Calculated properties

Formula	Space group	Case	Theory	Remark	Result
Ta2MoCrN4	P-6m2	-	GGA-PBEsol	-	density of states within about 0.2 eV of the Fermi level 0.423 states/eV per atom; shear modulus (Hill average) 222.8 GPa; Young's modulus (Hill average) 553.1 GPa; elastic constant C11 613.5 GPa; elastic constant C12 194.4 GPa; elastic constant C13 202.9 GPa
Mn2Al3Si2	Cm	-	HSE	-	density of states within about 0.2 eV of the Fermi level 0.107 states/eV per atom; spin polarisation near the Fermi level 1.48 %; largest spin moment on one atom 0.906 μB
Ni4Cu5	I4/mmm	-	r2SCAN+rVV10	-	density of states within about 0.2 eV of the Fermi level 0.756 states/eV per atom; spin polarisation near the Fermi level -54.17 %; largest spin moment on one atom 0.483 μB
full-Heusler MnFe2Ge	-	(110) face, film 6.0 angstroms in thickness	r²SCAN	-	density of states within about 0.2 eV of the Fermi level 0.831 states/eV per atom; spin polarisation near the Fermi level -32.47 %; largest spin moment on one atom 3.414 μB
Sc2RuNi	Fm-3m	(110) surface, 8.9 Å film	HSE	-	density of states within about 0.2 eV of the Fermi level 0.504 states/eV per atom
Heusler ZrCu2In	-	(110) face, film 6.7 angstroms in thickness	GGA-PBEsol	-	density of states within about 0.2 eV of the Fermi level 0.653 states/eV per atom
Cr2Rh3Zn	P4/mmm	(110) face, film 8.5 angstroms in thickness	GGA-PBEsol	-	density of states within about 0.2 eV of the Fermi level 1.300 states/eV per atom; spin polarisation near the Fermi level 46.29 %; largest spin moment on one atom 2.739 μB
CuSe2	P63/mmc	-	GGA-PBEsol	-	density of states within about 0.2 eV of the Fermi level 0.503 states/eV per atom
Ca2YGa6	P6/mmm	(10-10) surface, 6.3 Å film	WC	doubtful	density of states within about 0.2 eV of the Fermi level 0.661 states/eV per atom
HfCo2Al5	I4/mmm	(100) face, film 3.9 angstroms in thickness	HSE	-	density of states within about 0.2 eV of the Fermi level 0.692 states/eV per atom
BaAg3Sb2	C2/m	(100) face, film 7.9 angstroms in thickness	GGA-PBEsol	-	density of states within about 0.2 eV of the Fermi level 0.225 states/eV per atom
Ru3CoAl4	I4/mmm	-	LDA	-	density of states within about 0.2 eV of the Fermi level 0.667 states/eV per atom
full-Heusler NbNi2Sn	-	(110) face, film 8.7 angstroms in thickness	GAM	-	density of states within about 0.2 eV of the Fermi level 0.621 states/eV per atom
ZrVS2Se2	P2/m	-	rev-vdW-DF2	-	density of states within about 0.2 eV of the Fermi level 0.540 states/eV per atom; spin polarisation near the Fermi level 70.49 %; largest spin moment on one atom 1.046 μB
Sm2Fe2O3Se2	I4/mmm	(100) surface, 3.9 Å film	GGA-PBEsol	-	density of states within about 0.2 eV of the Fermi level 1.920 states/eV per atom; spin polarisation near the Fermi level 86.02 %; largest spin moment on one atom 5.061 μB
FeSi2	P4/mmm	(001) surface, 5.1 Å film	r2SCAN+rVV10	-	density of states within about 0.2 eV of the Fermi level 0.486 states/eV per atom
Al5Se8	F-43m	(001) face, film 5.2 angstroms in thickness	GGA-PBEsol	-	density of states within about 0.2 eV of the Fermi level 0.396 states/eV per atom
InSnSb	P3m1	(11-20) surface, 6.4 Å film	HISS+SOC	-	density of states within about 0.2 eV of the Fermi level 0.164 states/eV per atom
Ni4CuAl3	P4/mmm	-	mBEEF	-	density of states within about 0.2 eV of the Fermi level 0.452 states/eV per atom
NiGe4	P4/nbm	-	N12	doubtful	density of states within about 0.2 eV of the Fermi level 0.366 states/eV per atom
MgMo4Ir5	P4/mmm	(110) surface, 5.9 Å film	HSE	-	density of states within about 0.2 eV of the Fermi level 0.628 states/eV per atom
AgCu5	Amm2	(110) face, film 4.4 angstroms in thickness	r²SCAN	-	density of states within about 0.2 eV of the Fermi level 0.283 states/eV per atom
Zr6CuAs2	P-62m	(10-10) face, film 12.8 angstroms in thickness	r²SCAN	-	density of states within about 0.2 eV of the Fermi level 0.920 states/eV per atom
LaTi2Ga4	I4/mmm	-	HISS	-	density of states within about 0.2 eV of the Fermi level 0.486 states/eV per atom
RuBiAs	P21/c	(001) face, film 9.0 angstroms in thickness	vdW-DF2	-	density of states within about 0.2 eV of the Fermi level 0.684 states/eV per atom
PtAg5	P4/mmm	-	GGA-PBEsol	-	density of states within about 0.2 eV of the Fermi level 0.339 states/eV per atom
Ti4TaFe5	P4/mmm	-	r²SCAN	doubtful	density of states within about 0.2 eV of the Fermi level 0.459 states/eV per atom; spin polarisation near the Fermi level 49.72 %; shear modulus (Hill average) 80.60 GPa; Young's modulus (Hill average) 141.2 GPa; elastic constant C11 137.4 GPa; elastic constant C12 -85.87 GPa
Ni6Ga8Al	R-3	(0001) face, film 9.7 angstroms in thickness	HSE	doubtful	density of states within about 0.2 eV of the Fermi level 0.277 states/eV per atom
Y3ZnGa3Ge2	P-62m	(10-10) face, film 6.1 angstroms in thickness	LDA	-	density of states within about 0.2 eV of the Fermi level 0.324 states/eV per atom
Ti2W2CN	I-4m2	(100) face, film 4.2 angstroms in thickness	r²SCAN	-	density of states within about 0.2 eV of the Fermi level 0.639 states/eV per atom
PdIn	C2/m	(100) surface, 6.6 Å film	HISS	doubtful	density of states within about 0.2 eV of the Fermi level 0.268 states/eV per atom
NbRh2Al	-	film with its surfaces parallel to the (110) planes, ~8 Å thick	HISS	-	density of states within about 0.2 eV of the Fermi level 0.632 states/eV per atom